At the LAK with a full core hole on r2SCAN geometries level, an O atom (neighbours Zn at 1.99 Å (which has 4 O), In at 2.03 Å (5 O), In at 2.09 Å (6 O), In at 2.23 Å (6 O)) in In-Zn-O in the amorphous phase (In:Zn at. ratio 2:1) (no defects, quench #6, broadening = 1 eV, energy calibrated to expt. ZnO peak) (remark: not checked against measurements; a learned potential made the glass) shows a peak cross-section of the O K-edge absorption (1st of 3 peaks) of 0.85 Mb, a peak cross-section of the O K-edge absorption (2nd of 3 peaks) of 0.88 Mb and a peak cross-section of the O K-edge absorption (3rd of 3 peaks) of 0.68 Mb.
According to r2SCAN with half a core hole, an O atom (neighbours Ga at 1.79 Å (which has 4 O), Zn at 1.95 Å (5 O), Zn at 1.96 Å (4 O)) in InGaZnO4 (amorphous, quench rate = 270 K/ps) (no defects, quench #7, broadening = 1 eV, energy calibrated to expt. ZnO peak) (remark: not checked against measurements; a learned potential made the glass) has a peak cross-section of the O K-edge absorption (the only peak) of 1.27 Mb.
According to r2SCAN with half a core hole, the mean spectrum of 8 random O atoms in amorphous In-Ga-Zn oxide (In:Ga:Zn = 4:2:3) (defect-free, quenched sample 5, 1 eV broadening, energy scale calibrated to ZnO's measured peak) (remark: not checked against measurements; a learned potential made the glass) has a peak cross-section of the O K-edge absorption (1st of 2 peaks) of 0.95 Mb and a peak cross-section of the O K-edge absorption (2nd of 2 peaks) of 0.93 Mb.
At the r2SCAN with a full core hole level, an O atom (neighbours Ga at 1.84 Å (which has 4 O), Ga at 1.90 Å (5 O), In at 2.39 Å (5 O)) in amorphous In-Ga-Zn oxide (In:Ga:Zn = 1:2:1) (defect-free, quenched sample 6, 1 eV broadening, energy scale calibrated to ZnO's measured peak) (remark: not checked against measurements; a learned potential made the glass) shows a peak cross-section of the O K-edge absorption (1st of 2 peaks) of 1.08 Mb and a peak cross-section of the O K-edge absorption (2nd of 2 peaks) of 0.41 Mb.
At the LAK with a full core hole on r2SCAN geometries level, an O atom (neighbours Ga at 1.84 Å (which has 4 O), Ga at 1.85 Å (4 O), Ga at 2.15 Å (5 O)) in Ga-Zn-O in the amorphous phase (Ga:Zn at. ratio 5:1) (no defects, quench #1, broadening = 1 eV, energy calibrated to expt. ZnO peak) (remark: not checked against measurements; a learned potential made the glass) shows a peak cross-section of the O K-edge absorption (1st of 3 peaks) of 1.20 Mb, a peak cross-section of the O K-edge absorption (2nd of 3 peaks) of 0.93 Mb and a peak cross-section of the O K-edge absorption (3rd of 3 peaks) of 0.65 Mb.
According to LAK with a full core hole on r2SCAN geometries, an O atom (neighbours Zn at 1.97 Å (which has 4 O), Zn at 1.97 Å (5 O), In at 2.16 Å (5 O), In at 2.21 Å (5 O); 3.61 Å from the defect) at an O vacancy (charge +2; the missing O was bonded to 2 In and 2 Zn; nearest metals Zn at 2.1 Å, Zn at 2.3 Å, In at 2.4 Å, In at 2.4 Å and Zn at 2.8 Å) in In-Zn-O in the amorphous phase (In:Zn at. ratio 1:2) (1 eV smearing, energy calibration from the experimental ZnO peak position) (remark: not checked against measurements; a learned potential made the glass; includes a lasting rearrangement of the glass) has a peak cross-section of the O K-edge absorption (1st of 2 peaks) of 0.94 Mb and a peak cross-section of the O K-edge absorption (2nd of 2 peaks) of 0.48 Mb.
According to LAK with a full core hole on r2SCAN geometries, an O atom (neighbours Ga at 1.79 Å (which has 4 O), In at 2.13 Å (5 O), In at 2.17 Å (4 O); 2.68 Å from the defect) at an O vacancy (charge 0; the missing O was bonded to 1 In, 2 Ga and 1 Zn; nearest metals Ga at 1.5 Å, In at 1.9 Å, Zn at 2.0 Å, Ga at 2.4 Å and In at 3.2 Å) in a-In–Ga–Zn–O with cation ratio In:Ga:Zn = 2:1:3 (1 eV smearing, energy calibration from the experimental ZnO peak position) (remark: not checked against measurements; a learned potential made the glass) has a peak cross-section of the O K-edge absorption (1st of 4 peaks) of 1.00 Mb, a peak cross-section of the O K-edge absorption (2nd of 4 peaks) of 0.60 Mb, a peak cross-section of the O K-edge absorption (3rd of 4 peaks) of 0.80 Mb and a peak cross-section of the O K-edge absorption (4th of 4 peaks) of 0.49 Mb.
At the LAK with a full core hole on r2SCAN geometries level, an O atom (neighbours Ga at 1.86 Å (which has 4 O), Zn at 1.98 Å (4 O), Zn at 2.00 Å (5 O)) in Ga-Zn-O in the amorphous phase (Ga:Zn at. ratio 2:1) (no defects, quench #3, broadening = 1 eV, energy calibrated to expt. ZnO peak) (remark: not checked against measurements; a learned potential made the glass) shows a peak cross-section of the O K-edge absorption (1st of 4 peaks) of 0.85 Mb, a peak cross-section of the O K-edge absorption (2nd of 4 peaks) of 0.87 Mb, a peak cross-section of the O K-edge absorption (3rd of 4 peaks) of 0.74 Mb and a peak cross-section of the O K-edge absorption (4th of 4 peaks) of 0.47 Mb.
At the LAK with a full core hole on r2SCAN geometries level, an O atom (of a hydroxyl; neighbours Ga at 1.89 Å (which has 4 O), In at 2.35 Å (6 O), Zn at 2.38 Å (5 O); H at 0.970 Å; 0.97 Å from the defect) at interstitial H (charge +1; as a hydroxyl; nearest metals Ga at 2.4 Å, In at 2.7 Å, Ga at 3.0 Å, Zn at 3.1 Å and Ga at 3.4 Å) in a-In–Ga–Zn–O with cation ratio In:Ga:Zn = 1:4:1 (1 eV smearing, energy calibration from the experimental ZnO peak position) (remark: not checked against measurements; a learned potential made the glass) shows a peak cross-section of the O K-edge absorption (1st of 3 peaks) of 1.39 Mb, a peak cross-section of the O K-edge absorption (2nd of 3 peaks) of 0.75 Mb and a peak cross-section of the O K-edge absorption (3rd of 3 peaks) of 0.50 Mb.
According to r2SCAN with a full core hole, the mean spectrum of 8 random O atoms in In-Ga-O in the amorphous phase (In:Ga at. ratio 1:2) (no defects, quench #8, broadening = 1 eV, energy calibrated to expt. ZnO peak) (remark: not checked against measurements; a learned potential made the glass) has a peak cross-section of the O K-edge absorption (1st of 2 peaks) of 1.14 Mb and a peak cross-section of the O K-edge absorption (2nd of 2 peaks) of 0.89 Mb.
At the r2SCAN with a full core hole level, an O atom (neighbours In at 2.07 Å (which has 5 O), In at 2.14 Å (4 O), In at 2.20 Å (6 O); 2.36 Å from the defect) at an O vacancy (charge +2; the missing O was bonded to 4 In; nearest metals In at 2.2 Å, In at 2.5 Å, In at 2.5 Å, In at 2.6 Å and In at 3.1 Å) in a-In–Ga–Zn–O with cation ratio In:Ga:Zn = 4:1:1 (1 eV smearing, energy calibration from the experimental ZnO peak position) (remark: not checked against measurements; a learned potential made the glass) shows a peak cross-section of the O K-edge absorption (1st of 4 peaks) of 1.05 Mb, a peak cross-section of the O K-edge absorption (2nd of 4 peaks) of 0.63 Mb, a peak cross-section of the O K-edge absorption (3rd of 4 peaks) of 0.76 Mb and a peak cross-section of the O K-edge absorption (4th of 4 peaks) of 0.47 Mb.
According to r2SCAN with half a core hole, an O atom (of a hydroxyl; neighbours Zn at 2.03 Å (which has 4 O), In at 2.15 Å (6 O), In at 2.29 Å (6 O); H at 1.011 Å; 1.01 Å from the defect) at interstitial H (charge +1; as a hydroxyl; nearest metals In at 2.6 Å, Zn at 2.7 Å, In at 2.7 Å, Ga at 2.7 Å and In at 3.0 Å) in a-In–Ga–Zn–O with cation ratio In:Ga:Zn = 2:1:2 (1 eV smearing, energy calibration from the experimental ZnO peak position) (remark: not checked against measurements; a learned potential made the glass) has a peak cross-section of the O K-edge absorption (1st of 2 peaks) of 0.85 Mb and a peak cross-section of the O K-edge absorption (2nd of 2 peaks) of 1.60 Mb.